Computed values

1. 4H-silicon carbide (P6_3mc), Ga_Si-C_i, 4H polytype, charge 0, spin 1/2, on the quasi-cubic site of Si, about Cs symmetry, nucleus: Ga with 5 C at 1.96 to 2.21 Å, part of the defect, 2.2 Å from the atom with the most spin: r2SCAN on HSE06 geometries ⁶⁹Ga quadrupolar coupling constant CQ 66.1 MHz, Voronoi spin population of the atom -0.002 electrons
2. reaction AlH2(Cp)* → AlH(Cp)* + H* on Al/Cu-terminated θ-CuAl2(101): harmonic transition-state theory on rev-vdW-DF2 (remark: this method missed its lab check on barriers; an earlier saddle may be higher) log10 k_fwd (s⁻¹) at 200 °C 11.3, log10 k_fwd (s⁻¹) at 300 °C 11.4, log10 k_fwd (s⁻¹) at 400 °C 11.5, log10 kb (s⁻¹ per site, unit coverages) at 300 °C 8.9, reactive sticking coefficient at 300 °C (log10) 0.0
3. second reaction intermediate for hydrolysing the Si–N bond of SiF3–N(SiH3)2 (a cluster representing silicon nitride) under acid conditions with H3O⁺ in water, 1 further explicit water, etchant at 1 mol/L, associative path; at this point: adduct: ωB97M-V/SMD//B3LYP-D4 Wiberg bond index of the Si–N bond to the leaving group 0.50, IAO-derived charge of the silicon center 2.03 e, leaving N atom charge (IAO) -1.09 e, Si-O Wiberg bond order (new bond) 0.51
4. amorphous SiO2 surface carrying 4.1 × 10¹⁴ OH/cm², band of the antisymmetric deformation of CH3 bonded to C (mixed with the scissor of CH2 bonded to two C; 2 modes per cell) at the reacting site after the step O-H* + O-Si(nPr)Cl2* → (O)2Si(nPr)Cl* + HCl (earlier: Si(nPr)Cl3 binds at O-H and loses Cl as HCl), lateral cell size 1.5 nm²: PBEsol (remark: not checked against measurements; one small patch, and a learned potential made the glass; the product may have lower forms; rough, from few k-points) in-plane infrared intensity Ix + Iy per cell 11 km/mol
5. β-phase ZrF4(100) with a single added ZrF4 unit, ligand transfer F* + AlCl(CH3)2 → CH3* + AlFCl(CH3), which hands CH3 to the added Zr atom (originally bonded to 6 F), lateral cell area of 1.54 nm²: r2SCAN+rVV10 (remark: this method missed its lab check on barriers; a higher saddle may lie on the way; a lower path may exist; a surface atom is also pulled from its site; the product has a lower form) maximum energy climb along the path through desorption, from any state to a later one 3.04 eV
6. hydroxyl-covered monoclinic ZrO2(001) with 7.5 bridged OH groups per nm², loss peak (mostly the bend of OH bonded to two Zr) in the infrared difference spectrum (after less before, reacting groups only, field normal to the surface, 20 cm-1 line width) of the step O-H* + HfCl4 → O-HfCl3* + HCl, lateral cell size 1.1 nm²: r2SCAN+rVV10 (remark: such values missed their lab check in r2SCAN+rVV10; the product may have lower forms) harmonic wavenumber 1034 1/cm
7. LaLuO3 in its perovskite form, -2% biaxial strain in the (110) film plane, Pnma symmetry, axes of the pseudocubic cell with a ≤ b: r2SCAN+rVV10 (remark: not checked against measurements) unit-cell edge length a 4.163 angstrom, b-axis length 4.163 angstrom, lattice parameter c 4.067 angstrom, volume per formula unit 70.41 Å3, mean octahedron–anion–octahedron bond angle 142.9 degrees, maximum deviation of the cell angles from 90° 2.6 degrees
8. Ru2Al3 (I4/mmm), freestanding (101) thin film (t = 0.66 nm), 11 atomic planes, both surfaces truncated at the Al plane 0.58 Å above the next Al plane, current in the [010] direction at 300 K: PBEsol on rescaled r2SCAN geometries (remark: not checked against measurements) Sharvin conductance per unit width with EF shifted by -0.2 eV 5.79 G₀/nm, Sharvin conductance per unit width with EF shifted by -0.1 eV 4.93 G₀/nm, Sharvin conductance per unit width with EF shifted by +0.1 eV 4.37 G₀/nm, Sharvin conductance per unit width with EF shifted by +0.2 eV 4.16 G₀/nm
9. reaction of aqueous HF2⁻ with Si(OSiH3)2(SiH3)-H (a cluster model of the native oxide on silicon) that breaks the Si-H bond, associative pathway, 3 additional explicit waters, etchant concentration 1 mol/L: r2SCAN-D4/SMD//B3LYP-D4 (remark: this method missed its lab check) effective activation Gibbs energy at 25 °C (maximum rise above the lowest preceding minimum, reactants included) 48.9 kJ/mol, log10 of the Eyring rate constant per bond (s⁻¹) at 25 °C and 1 M etchant 4.2
10. polar orthorhombic (Pca21) ZrO2 with Sc on 6.25% of the cation sites and Cl on 3.12% of the anion sites, stress-free, one quasi-random Zr30Sc2O62Cl2 cell, uniform polarization reversal with oxygen crossing the cation planes, through Pbcm: LDA (remark: the same calculation in r2SCAN+rVV10 missed its lab check; real films switch at far lower fields) ideal coercive field from the steepest point of the switching energy profile, forward 12.9 MV/cm, Ec (intrinsic, max. path slope, backward) 12.4 MV/cm
11. clean (0001)-oriented α-Al2O3 surface, surface O atom (bonded to 3 Al, and to Si of the adsorbate; 0.2 Å below the adsorbate-free surface's top heavy atom) beside the adsorbed product of the step SiCl3* → SiCl2* + Cl* (earlier: Si2Cl6 dissociates at its bond to SiCl3; SiCl3 = trichlorosilyl), θ = 0.73 nm⁻²: r2SCAN on r2SCAN+rVV10 geometries (remark: the product may have lower forms) Bader atomic charge q(O) in the electronic ground state -1.68 e, final-state partial charge on O from Bader analysis, including the charge of the core hole -0.99 e
12. a regular Al-O bond near the interface of amorphous Al2O3 on SnO(001), 0.4 Å into the amorphous Al2O3 from interface 1, total charge 0, reaction: Al-O + HF → Al-F + H-O: r2SCAN+rVV10 (remark: one path at one site in one model; the bonds that change differ from those named; an end point may not be fully relaxed; may include a change elsewhere in the stack; more than one step, with one saddle converged; HSE06 and r2SCAN have different tops; not checked against measurements) back-reaction barrier, Eb,rev 1.49 eV